DFT results

Formula  System  Method  Remark  Thermochemical threshold energy at 0 K [eV]
gas-phase dissociative ionization e⁻ + SiF2(NEt2) → SiF(NEt2) + F⁺ + 2 e⁻  -  ωB97M-V//ωB97X-D3(BJ)  not checked against measurements  21.76
gas-phase dissociative electron attachment e⁻ + B(CH2SiMe3)Cl2 → BCl2 + CH2SiMe3⁻  -  r²SCAN-D4//ωB97X-D3(BJ)  not checked against measurements  3.61
gas-phase dissociative ionization e⁻ + BMe2(NMe2) → BMe(NMe2)⁺ + CH3 + 2 e⁻  -  r²SCAN-D4//ωB97X-D3(BJ)  not checked against measurements  9.77
dissociative ionization of gas-phase SbH₂Cl by electron impact to give SbH₂⁺ + Cl + 2e⁻  -  ωB97M-V//ωB97X-D3(BJ)  not checked against measurements  11.83
the gas-phase dissociative electron attachment e⁻ + SFBr → SBr⁻ + F  -  r²SCAN-D4//ωB97X-D3(BJ)  not checked against measurements  1.04
gas-phase ion-pair formation e⁻ + AlH(OSiMe3) → AlH⁺ + OSiMe3⁻ + e⁻  -  ωB97M-V//ωB97X-D3(BJ)  not checked against measurements  9.41
dissociative electron capture by gaseous Sc(NCO)₃ to form the Sc(NCO)₂⁻ anion and neutral NCO  -  ωB97M-V//ωB97X-D3(BJ)  not checked against measurements  3.53
the gas-phase dissociative ionization e⁻ + Zr(SH) → Zr⁺ + SH + 2 e⁻  -  PBE0-D3(BJ)//ωB97X-D3(BJ)  not checked against measurements; a ground state's spin is unsure; an atom's spin-orbit lowering may be too small; the neutral has a lower form  10.18
the gas-phase dissociative electron attachment e⁻ + BrNO → NO⁻ + Br  -  PBE0-D3(BJ)//ωB97X-D3(BJ)  not checked against measurements  1.04
dissociative electron capture by gaseous GaFCl₂ to give GaCl₂⁻ and atomic fluorine  -  CCSD(T)//ωB97X-D3(BJ)  not checked against measurements  2.19
gas-phase dissociative electron attachment e⁻ + SiHEt3 → SiHEt2 + C2H5⁻  -  ωB97M-V//ωB97X-D3(BJ)  not checked against measurements  4.02
the gas-phase ion-pair formation e⁻ + HfCpMe → HfCp⁺ + CH3⁻ + e⁻  -  B2GP-PLYP-D3(BJ)//ωB97X-D3(BJ)  not checked against measurements; a ground state's spin is unsure  9.07
gas-phase dissociative ionization e⁻ + Rh(EtCp)(C2H4) → Rh(EtCp) + C2H4⁺ + 2 e⁻  -  B2GP-PLYP-D3(BJ)//ωB97X-D3(BJ)  not checked against measurements  12.55
gas-phase dissociative ionization e⁻ + CoCp(CO)(N2) → CoCp(CO)⁺ + N2 + 2 e⁻  -  ωB97M-V//ωB97X-D3(BJ)  not checked against measurements; a ground state's spin is unsure  7.26
reaction Ge(SH)₄(g) + e⁻ → Ge(SH)₃(g) + SH⁻(g)  -  PBE0-D3(BJ)//ωB97X-D3(BJ)  not checked against measurements  0.83
Hf⁺ + S⁻ ion-pair channel in gas-phase electron–HfS collisions  -  ωB97M-V//ωB97X-D3(BJ)  not checked against measurements; includes a large, rough spin-orbit shift; spin-contaminated; an atom's spin-orbit lowering may be too small  10.20
reaction CrO₂I₂(g) + e⁻ → CrO₂I(g) + I⁻(g)  -  r²SCAN-D4//ωB97X-D3(BJ)  not checked against measurements; the double hybrid and the other functionals disagree  -0.80
the gas-phase dissociative ionization e⁻ + SeCl(OEt) → Se(OEt) + Cl⁺ + 2 e⁻  -  r²SCAN-D4//ωB97X-D3(BJ)  not checked against measurements  15.72
gas-phase dissociative electron attachment e⁻ + Al(iBu)2 → Al(iBu) + iBu⁻  -  r²SCAN-D4//ωB97X-D3(BJ)  not checked against measurements  1.98
gas-phase ion-pair dissociation e⁻ + GeCl₃(NiPr₂) → GeCl₂(NiPr₂)⁺ + Cl⁻ + e⁻  -  r²SCAN-D4//ωB97X-D3(BJ)  not checked against measurements  7.22
gas-phase dissociative ionization e⁻ + InCl3(NHMe2) → InCl2(NHMe2) + Cl⁺ + 2 e⁻  -  PBE0-D3(BJ)//ωB97X-D3(BJ)  not checked against measurements  16.97
dissociative electron capture by gaseous SiH₃F to give SiH₃⁻ and atomic fluorine  -  CCSD(T)//ωB97X-D3(BJ)  not checked against measurements  5.07
gas-phase dissociative electron attachment e⁻ + tBuSH → CH3C(CH2)(CH3)SH + H⁻  parent molecule: tert-butanethiol  ωB97M-V//ωB97X-D3(BJ)  not checked against measurements  3.51
the gas-phase dissociative ionization e⁻ + PH2Et → PHEt⁺ (rearranged) + H + 2 e⁻  -  PBE0-D3(BJ)//ωB97X-D3(BJ)  not checked against measurements  11.23